{"formula": "Ni3Al", "sg": "Pm-3m, #221", "case": "S_i, energetically preferred site, S with 6 neighboring Ni", "xc": "r2SCAN", "remark": "run without spin, though r2SCAN would give the crystal moments", "S LVM energy (lowest of 3 modes, fixed host) [meV]": 60, "ħω_2 of S in the frozen host (ω_1 ≤ ω_2 ≤ ω_3) [meV]": 60, "highest of the three localised-mode energies of sulfur (frozen host) [meV]": 60}
{"formula": "SiO2/Si0.75Ge0.25(110) strained to Si", "case": "Si dangling bond (backed by three Si, a centre of the Pb family) near the interface, 0.9 Å into the Si0.75Ge0.25 from interface 1, total charge 0, reaction: Si-H + H′2 → Si-H′ + HH′", "xc": "HSE06 + transition-state theory with a kT/h prefactor", "remark": "one path at one site in one model; this method missed its lab check", "log10(k_f/s⁻¹) with zero-point energy correction at 125 °C": -20.3, "log10(k_f/s⁻¹) with zero-point energy correction at 400 °C": -6.5, "log10(k_reverse [s⁻¹]) at 125 °C, incl. ZPE": -20.0, "log10(k_reverse [s⁻¹]) at 400 °C, incl. ZPE": -6.3}
{"formula": "(110) face of bare copper", "case": "ordered monolayer of the carboxylic acid C9H18O2 (R-COOH → RCOO* + ½ H2, R = octyl)", "xc": "BEEF-vdW on rev-vdW-DF2 geometries", "remark": "this kind of calculation missed its lab check", "SAM packing density with the lowest energy per adsorbate (3.72 vs 4.46 vs 5.58) [molecules/nm²]": 4.46}
{"formula": "AlN", "case": "Cr_Al, charge +2, spin 1/2, about Cs symmetry, nucleus: Al with 4 N at 1.86 to 1.99 Å, 3.11 Å from the atom with the most spin, mean of 4 alike", "xc": "PBEsol on HSE06 geometries", "remark": "the isotropic part lacks core polarization", "isotropic component of the aluminum-27 hyperfine interaction [MHz]": 15.3, "axial part b of the aluminum-27 hyperfine interaction (A∥ = A_iso + 2b) [MHz]": 1.56}
{"formula": "reaction Ti(N(CH3)2)3(Cp)* → Ti(CH3NCH2)(N(CH3)2)2(Cp)* + H* on Si-terminated C54-TiSi2(111) precovered with 8.8 Si per nm²", "case": "lateral cell area: 1.82 nm²", "xc": "rev-vdW-DF2", "remark": "the barrier may be too high, as the path starts above the reactants' lowest state; the search may have missed a lower arrangement of the layer", "C-H separation at the saddle point for the dissociating bond [Å]": 1.66, "modulus of the imaginary harmonic frequency of the transition structure on a rigid slab [cm⁻¹]": 312, "q_ads(TS), net Bader charge [e]": 0.01, "ΔZPE‡ (forward) [eV]": -0.18}
{"formula": "antimony interstitial in amorphous Ti47N33O20", "case": "optimized from starting points in the largest free-volume pockets, avg. over sites", "xc": "RPBE on r2SCAN geometries", "remark": "the same calculation in r2SCAN missed its lab check; a learned potential made the glass; other atoms move most in some hops; the glass settled further at some sites; single hops understate the barrier to diffusion", "min E_m (single hop) [eV]": 2.41, "solution energy at the saddle point of the lowest-barrier hop, relative to bulk Sb [eV]": 3.40}
{"formula": "α-Al2O3", "sg": "R-3c, #167", "case": "Ru_Al, charge -2, spin 1/2, about C1 symmetry, nucleus: O with 3 Al at 1.75 to 1.90 Å and 1 Ru at 2.30 Å, 2.3 Å from the atom with the most spin", "xc": "HSE06", "remark": "this charge is never the stable one", "p-projected spin magnetization within the atom's PAW sphere [electrons]": 0.059}
{"formula": "4H-SiC", "sg": "P63mc, #186", "case": "nearest-neighbor C_i–S_C pair, 4H polytype, charge +1, spin 1/2, on the hexagonal site of C, about C1 symmetry, nucleus: S with 4 Si at 2.14 to 2.20 Å, part of the defect, 2.68 Å from the atom with the most spin", "xc": "r2SCAN on HSE06 geometries", "³³S nuclear quadrupole coupling constant [MHz]": 4.72, "net unpaired spin inside the atomic Voronoi polyhedron [electrons]": 0.021}
{"formula": "Ga-Zn-O in the amorphous phase (Ga:Zn at. ratio 2:1)", "case": "O atom (of a hydroxyl; neighbours Zn at 1.98 Å (which has 4 O), Ga at 2.03 Å (5 O); H at 0.968 Å; 0.97 Å from the defect) at interstitial H (charge +1; as a hydroxyl; nearest metals Zn at 2.3 Å, Ga at 2.4 Å, Zn at 2.8 Å, Ga at 3.0 Å and Ga at 3.1 Å)", "xc": "HSE06 on r2SCAN geometries", "remark": "such values missed their lab check; a learned potential made the glass", "¹⁷O NMR quadrupolar coupling parameter C_Q [MHz]": -6.04, "electric field gradient asymmetry parameter": 0.43}
{"formula": "CrSi2(0001) surface", "sg": "P6222, #180", "case": "silicon atom 2.18 Å under the top atom of a C40-type slab, 18.9 Å thick, cut across an interlayer gap of 2.10 Å, chromium and silicon terminating both faces, geometry optimized in a (1×1) cell", "xc": "r2SCAN", "out-of-plane displacement Δz from the bulk site (positive outward) [Å]": 0.00, "magnitude of the lateral shift from the unrelaxed bulk position [Å]": 0.02, "QTAIM atomic charge [e]": -0.20, "nearest Si–Cr separation [Å]": 2.401, "local magnetic moment [μB]": 0.03}
{"formula": "HfSiO4", "sg": "I41/amd, #141", "case": "Sb_Hf, charge 0, spin 1/2, about D2d symmetry, nucleus: Si with 4 O at 1.62 Å, 3.01 Å from the atom with the most spin, mean of 2 alike", "xc": "r2SCAN on HSE06 geometries", "remark": "this charge is never the stable one", "net unpaired spin inside the atomic Voronoi polyhedron [electrons]": 0.004}
{"formula": "Ti-substituted Pca2₁ Hf0.75Zr0.25O2, 3.12% of cation sites", "case": "fully relaxed Hf23Zr8TiO64 supercell, one special quasi-random structure", "xc": "r2SCAN+rVV10", "remark": "not checked against measurements", "a-axis length [Å]": 5.236, "b-axis length [Å]": 5.020, "lattice parameter c [Å]": 5.046}
{"formula": "ClF3 adsorbed on fluorinated bixbyite Y2O3(111) with 3.1 bridging F per nm²", "case": "adsorbed without dissociation, 0.52/nm²", "xc": "ωB97M-V//r2SCAN+rVV10", "remark": "not checked against measurements; at best metastable, as a reacted form is lower in r2SCAN+rVV10", "E_ads (negative for stable adsorption) [eV]": -1.64}
{"formula": "(100) surface of HfF4 with one extra HfF4 unit", "case": "reaction Hf* + 4 F* + 2 H2(g) → HfH2F2(g) + 2 HF(g) at the added Hf atom (originally bonded to 6 F), A = 1.52 nm² per surface cell", "xc": "r2SCAN+rVV10", "remark": "this method missed its lab check on which materials etch", "overall reaction energy per atom removed [eV]": 6.62}
{"formula": "In-Zn-O in the amorphous phase (In:Zn at. ratio 5:1)", "case": "In atom (bonded to 5 O at 2.11 to 2.28 Å), quenched structure 3, no defects", "xc": "LAK on r2SCAN geometries", "remark": "such values missed their lab check, which had only other elements; a learned potential made the glass", "¹¹⁵In quadrupolar coupling constant C_Q [MHz]": 301}
{"formula": "OH⁻-mediated Si–Ge bond breaking with N(CH3)4⁺ participation in the SiGe model compound Si(GeH3)3-GeH3 in water", "case": "associative route in 1 M pre-associated etchant with 3 extra explicit solvent waters", "xc": "ωB97M-V/SMD//B3LYP-D4", "remark": "this method missed its lab check; the change with temperature is unreliable; ωB97M-V's barriers for Ge and SiGe are far above those from measured etch rates", "overall free-energy barrier ΔG‡ (80 °C, largest climb from the reactants or any earlier minimum) [kJ mol⁻¹]": 54.7, "decadic logarithm of the Eyring–Polanyi rate per bond in s⁻¹ at 80 °C with the pre-formed etchant complex at 1 mol dm⁻³": 4.8}